Calculated properties

crystal & symmetry & functional & remark & result \\
\hline
Ac$_{2}$FeAlO$_{6}$ & #155 & r2SCAN+U & the crystal is unstable & decomposition energy per O$_{2}$ released 6.58 eV per molecule \\
Ca$_{2}$Bi$_{2}$SiO$_{4}$(PO$_{4}$)$_{2}$ & #1 & r2SCAN+rVV10 & the crystal is unstable & decomposition energy per O$_{2}$ released 0.65 eV per molecule \\
Co$_{4}$B$_{6}$O$_{13}$ & #217 & r2SCAN+U & - & decomposition energy per O$_{2}$ released 5.82 eV per molecule; weight fraction released as O$_{2}$ in the first step 7.9 % \\
Ni$_{3}$(PO$_{4}$)$_{2}$ & #14 & r2SCAN+U & the crystal is unstable & decomposition energy per O$_{2}$ released 5.06 eV per molecule \\
RaBaCaIrO$_{6}$ & #216 & r2SCAN meta-GGA & the crystal is unstable & decomposition energy per O$_{2}$ released 4.02 eV per molecule \\
NiTeO$_{3}$ & #62 & r2SCAN+U & the crystal is unstable & decomposition energy per O$_{2}$ released 3.44 eV per molecule \\